DD-PBE0 on HSE06 geometries run on zinc-blende GaAs (F-43m), Si on As's site next to a vacancy of As, charge -1, spin 1/2, about C1 symmetry, nucleus: Ga with 3 As at 2.51 to 2.65 Å and 1 Ga at 2.90 Å, 3.57 Å from the atom with the most spin (remark: this charge is never the stable one; the isotropic part lacks core polarization) finished: Fermi contact term for ⁶⁹Ga = 242 MHz, b(⁶⁹Ga) (axial hf term, A∥ = a + 2b) = 7.41 MHz
r2SCAN on HSE06 geometries run on gallium nitride (GaN), Sc_Ga-v_Ga pair, charge -2, spin 1/2, about C1 symmetry, nucleus: Ga with 4 N at 1.92 to 1.95 Å, 1.93 Å from the atom with the most spin (remark: the isotropic part lacks core polarization; in a test radical the isotropic part was over 25% off the all-electron value) finished: Fermi contact term for ⁶⁹Ga = -98.5 MHz, b(⁶⁹Ga) (axial hf term, A∥ = a + 2b) = 3.05 MHz
DFT-HSE06 run on gallium phosphide (GaP), N_P-v_Ga pair, charge -2, spin 1/2, about C1 symmetry, nucleus: Ga with 4 P at 2.34 to 2.38 Å, 2.34 Å from the atom with the most spin (remark: the isotropic part lacks core polarization) finished: Fermi contact term for ⁶⁹Ga = -42.0 MHz, b(⁶⁹Ga) (axial hf term, A∥ = a + 2b) = 1.55 MHz
PBEsol on HSE06 geometries run on α-Al2O3 (R-3c), Ga on Al's site next to Ga on Al's site, charge -1, spin 1/2, about C1 symmetry, nucleus: Ga with 6 O at 1.86 to 2.12 Å, part of the defect, 2.85 Å from the atom with the most spin (remark: this charge is never the stable one; the isotropic part lacks core polarization) finished: Fermi contact term for ⁶⁹Ga = 91.9 MHz, b(⁶⁹Ga) (axial hf term, A∥ = a + 2b) = -0.17 MHz
DD-PBE0 on HSE06 geometries run on beta-gallium oxide (C2/m), Li_Ga-S_O pair, charge -1, spin 1/2, on the Ga site with 4 O at a mean 1.84 Å and the O site with 3 Ga at a mean 1.91 Å, about Cs symmetry, nucleus: Ga with 4 O at 1.79 to 1.88 Å, 3.36 Å from the atom with the most spin, mean of 2 alike (remark: this charge is never the stable one; the isotropic part lacks core polarization) finished: Fermi contact term for ⁶⁹Ga = -9.31 MHz, b(⁶⁹Ga) (axial hf term, A∥ = a + 2b) = 0.30 MHz
DD-PBE0 on HSE06 geometries run on IGZO (InGaZnO4) (P2/m), N_O-v_In pair, Ga and Zn ordered in rows, charge +1, spin 1/2, on the In site with 6 O at a mean 2.19 Å and the O site with 1 Ga and 3 In at a mean 2.15 Å, about C1 symmetry, nucleus: Ga with 5 O at 1.86 to 2.11 Å, 2.95 Å from the atom with the most spin (remark: the isotropic part lacks core polarization) finished: Fermi contact term for ⁶⁹Ga = 22.9 MHz, b(⁶⁹Ga) (axial hf term, A∥ = a + 2b) = 1.75 MHz
PBEsol on HSE06 geometries run on wurtzite AlN (P63mc), Ga on Al's site next to a vacancy of Al, charge -2, spin 1/2, about Cs symmetry, nucleus: Ga with 4 N at 1.91 to 1.95 Å, part of the defect, 1.92 Å from the atom with the most spin (remark: the isotropic part lacks core polarization) finished: Fermi contact term for ⁶⁹Ga = -72.2 MHz, b(⁶⁹Ga) (axial hf term, A∥ = a + 2b) = 3.17 MHz
DD-PBE0 on HSE06 geometries run on alpha-quartz SiO2 (P3221), Ga on Si's site next to Sn on Si's site, charge 0, spin 1/2, about C1 symmetry, nucleus: Ga with 4 O at 1.75 to 1.98 Å, part of the defect, 1.98 Å from the atom with the most spin (remark: the isotropic part lacks core polarization) finished: Fermi contact term for ⁶⁹Ga = -40.5 MHz, b(⁶⁹Ga) (axial hf term, A∥ = a + 2b) = -1.20 MHz